PET-OMat-S+D3(BJ) (machine-learned potential) gives GeSiP2 in Cm a formation energy per atom of -0.07 eV per atom.
vdW-DF-C09 gives the (100) SrNi2Ge2 surface in I4/mmm (6.2 Å thick film) a work function Φ of 3.33 eV.
DFT-PBE predicts that AuCu3-type LaPb3 has a theoretical band gap of 0.00 eV. As measured, it has a band gap of 0 eV (Cu3Au type, a metal, no gap).
DFT (LDA) predicts that tin incorporated on the titanium sublattice in TiZrCN in R3m (Sn doping level: 14.3%) has a density of states within about 0.4 eV of the Fermi energy of 0.283 states/eV per atom.
vdW-DF-cx gives Al substituting for Si in GeSiO4 in Cmmm (1 in 4) (remark: doubtful: it includes the strain energy of another functional's geometry) an energy of substitution of 0.62 eV.
DFT-PBEsol predicts that a sheet of BiSb3Se2Te4 has a CBM depth below vacuum of 4.44 eV.
HSEsol gives the (111) diamond-cubic Ge surface (slab thickness 6.7 Å, H-passivated) a theoretical smallest direct gap of 1.210 eV.
r2SCAN+D3(BJ) gives a sheet of BiSb3Se6 in Cm (2 layers) an ionization potential of 5.48 eV.
PBE+D3(BJ) predicts that a sheet of HfZrS3Se in Cm (2 layers) has an ionization potential of 5.99 eV.
DFT-PBE predicts that copper incorporated on the iron sublattice (8-fold site) in Fe3Co2Ni in P4/mmm (16.7% Cu doping, -3% biaxial strain in the (001) plane) (remark: doubtful) has a cell length c of 8.841 angstrom.
PBE+D3(BJ) gives a sheet of 1T-HfS2 in P-3m1 (2 layers) a cleaving energy of 0.42 J/m².
DFT-PBE predicts that Ba3Cd2Sb4 in C2/m has a formation energy per atom of -0.78 eV per atom.